Calculated properties

Q: What does one-shot HSE06 on r2SCAN+rVV10 orbitals and geometries give for a vacuum-separated Hf0.5Zr0.5O2 (101) slab containing 8 cation planes and constructed from the non-centrosymmetric orthorhombic structure (space group Pca2_1) (polar axis along c, alternating Hf/Zr layers, 3 extra O per 37 Å² on each face, bound as peroxide) (remark: this method missed its lab check; the k-mesh can miss a band edge)?
A: The IP (bulk VBM, P⁺ surface) is 7.94 eV and the bulk-referenced ionization potential of the negatively polarized surface is 9.85 eV.

Q: What does r2SCAN+rVV10 give for a free-standing (001) film of 6 cation layers cut from α-PbO2-type (Pbcn) GeO2 (indexed on a 4.3 × 5.3 × 4.8 Å cell, 2×1 cell, with 2 H2O taken up on each face per 46 Å² cell) (remark: not checked against measurements; sensitive to the arrangement of H; the k-mesh can miss a band edge)?
A: The ionisation energy I (mean of top and bottom faces) is 7.39 eV, the electron affinity averaged over both surfaces is 4.78 eV and the calculated band gap (counting any surface states) is 2.61 eV.

Task: estimate the r2SCAN+rVV10 result for an M-phase (P21/c) ZrO2 (111) film with 6 layers of metal ions and vacuum on both sides (Sr-doped at the slab center, 1 Sr on Zr sites and 1 oxygen vacancy per 49 Å², unpassivated) (remark: not checked against measurements; the k-mesh can miss a band edge).
Answer: ionisation potential referenced to the higher of the two faces' vacuum levels 7.09 eV, surface ionization potential on the side where the vacuum level lies lower 6.78 eV, higher-vacuum-level-side electron affinity 3.18 eV, χ (surface with lower E_vac) 2.87 eV and calculated band gap (counting any surface states) 3.91 eV

Q: What does one-shot HSE06 on r2SCAN+rVV10 orbitals and geometries give for a cubic AlN (100) slab model (rock salt, Fm-3m, 8 cation layers, no substrate) (2×2 surface unit cell, area 32 Å², HF adsorbed on both sides, 2 on each) (remark: not checked against measurements; it may have no barrier to the lower form; sensitive to the arrangement of H; only metastable; the k-mesh can miss a band edge)?
A: The ionisation energy I (mean of top and bottom faces) is 8.50 eV, the electron affinity averaged over both surfaces is 2.91 eV and the calculated band gap (counting any surface states) is 5.59 eV.

Task: estimate the one-shot HSE06 on r2SCAN+rVV10 orbitals and geometries result for a vacuum-separated HfO2 (100) slab containing 6 cation planes and constructed from the non-centrosymmetric orthorhombic structure (space group Pca2_1) (polar axis c, 1×2 cell, bare, doped with 1 N for O and 1 F for O per 51 Å² cell, dopants in the second cation layer) (remark: not checked against measurements; the doped film is only metastable; the k-mesh can miss a band edge).
Answer: depth of the valence band maximum below the vacuum level of the face near the dopants 7.94 eV, ionization potential on the side away from the dopants 8.36 eV, electron affinity χ on the dopant side 2.86 eV, electron affinity of the far surface 3.28 eV and calculated band gap (counting any surface states) 5.08 eV

Task: estimate the r2SCAN+rVV10 result for a vacuum-separated HfO2 (100) slab containing 6 cation planes and constructed from the non-centrosymmetric orthorhombic structure (space group Pca2_1) (1×2 surface cell, polar axis c, bare, 1 Y on the Hf sublattice and 1 interstitial H per 51 Å² cell, dopants in the outermost cation layer) (remark: not checked against measurements; the doped film is only metastable; the k-mesh can miss a band edge).
Answer: depth of the valence band maximum below the vacuum level of the face near the dopants 6.34 eV, ionization potential on the side away from the dopants 7.67 eV, electron affinity χ on the dopant side 2.04 eV, electron affinity of the far surface 3.38 eV and calculated band gap (counting any surface states) 4.30 eV

Task: estimate the r2SCAN+rVV10 result for a free-standing (010) slab of antipolar orthorhombic (Pbca) ZrO2 with 6 cation layers (reference cell for hkl: 10.1 × 5.3 × 5.1 Å, adsorbate loading per face: 2 HF per 51 Å²) (remark: not checked against measurements; sensitive to the arrangement of H; the k-mesh can miss a band edge).
Answer: ionisation energy I (mean of top and bottom faces) 7.69 eV, electron affinity averaged over both surfaces 3.42 eV and calculated band gap (counting any surface states) 4.27 eV